DFT results

- NiPt in P2/m, no. 10, neutral platinum vacancy (site 2 of 3), 36-atom supercell, Ni-rich conditions: r²SCAN formation energy 1.72 eV
- NbWS<sub>3</sub>Te in Pm, no. 6, neutral tellurium-on-tungsten antisite, 36-atom cell, chemical potentials of the pure elements: rev-vdW-DF2 (remark: doubtful: it includes the strain energy of another functional's geometry) formation energy 3.97 eV
- V6PtNi in Pm-3, neutral Pt vacancy, 32-atom cell, from the pure elements: HSE06 (remark: doubtful: it includes the strain energy of another functional's geometry) formation energy 5.17 eV
- Y2Pd3AgAl4 in P-4m2, neutral Al vacancy (site 2 of 3), 30-atom cell, from the pure elements: SevenNet-l3i5 (machine-learned potential) formation energy 1.58 eV
- HfCo<sub>4</sub>Ag in F-43m, no. 216, neutral interstitial nitrogen atom, 24-atom cell, chemical potentials of the pure elements: MACE-MPA-0 (machine-learned potential) formation energy 0.33 eV
- ordered GaAs<sub>0.375</sub>Sb<sub>0.625</sub> in P1, no. 1, neutral arsenic vacancy (site 1 of 3), 32-atom cell, chemical potentials of the pure elements: PBEsol formation energy 2.52 eV
- Mg5Zn3O8 in P2/m, neutral O vacancy (site 4 of 4), 32-atom cell, from the pure elements: MS0 (remark: doubtful: it includes the strain energy of another functional's geometry) formation energy 5.78 eV
- In<sub>6</sub>AlAs<sub>2</sub>Sb<sub>5</sub> in Cm, no. 8, neutral indium vacancy (site 3 of 6), 42-atom cell, chemical potentials of the pure elements: r²SCAN+D4 formation energy 2.56 eV